{"formula": "ZrGeTe4", "sg": "Cmc21", "xc": "r2SCAN+rVV10", "magnetic moment [Bohr magnetons per atom]": 0.00}
{"formula": "Ni4O(PO4)2", "sg": "P2_1/c, monoclinic", "xc": "r2SCAN+U", "crystal density [g/cc]": 4.67, "E_compound − E_competing phases [meV per atom]": 38}
{"formula": "YFe", "sg": "R-3m, rhombohedral", "xc": "DFT (r2SCAN)", "computed band gap E_g [eV]": 0.00}
{"formula": "Sr3Zr2O7", "sg": "Cmcm, orthorhombic", "xc": "G0W0 with spin-orbit coupling", "computed band gap E_g [eV]": 5.74}
{"formula": "RbAg2FeV2O8", "sg": "P-3", "xc": "r2SCAN+U", "crystal density [g/cc]": 5.07, "E_compound − E_competing phases [meV per atom]": -12}
{"formula": "epsilon-Cu3Sn (121)", "sg": "Pmmn, orthorhombic", "xc": "DFT (r2SCAN)", "surface energy σ [J m-2]": 1.07}
{"formula": "SnP2Se6", "sg": "R3, rhombohedral", "xc": "HSE06, with r2SCAN's spin-orbit correction", "computed absorber band gap in the cell [eV]": 1.34}
{"formula": "La3FeO6", "sg": "Cmc2_1, orthorhombic", "xc": "hybrid DFT (HSE06)", "computed smallest valence-to-conduction band separation at the same k-point [eV]": 4.78, "crystal density [g/cc]": 5.98, "E_compound − E_competing phases [meV per atom]": -5}
{"formula": "NbCrSi", "sg": "P-62m, hexagonal", "xc": "DFT (r2SCAN)", "largest atom-resolved magnetic moment [μB]": 2.36, "μ_0M [T]": 0.58, "spin polarization ratio at the Fermi energy (absolute value) [%]": 28, "energetic preference for ferromagnetism over the lowest-lying alternative ordering [meV per magnetic atom]": 44}
{"formula": "LiTeO2Br", "sg": "P2_1/m, monoclinic", "xc": "DFT (r2SCAN)", "magnetic moment [Bohr magnetons per atom]": 0.00}
{"formula": "yttrium ruthenate pyrochlore", "xc": "PBEsol+DMFT at 600 K, paramagnetic", "largest instantaneous local magnetic moment along one axis from DMFT [μB]": 2.07, "maximum persistent local magnetic moment along one axis in the paramagnetic state (DMFT) [μB]": 1.65, "paramagnetic DFT+DMFT gap [eV]": 0.0}
{"formula": "lithium thiocyanate (LiSCN)", "sg": "Pnma, orthorhombic", "xc": "r2SCAN+rVV10", "shear modulus of elasticity [GPa]": 15, "Young's modulus [GPa]": 38}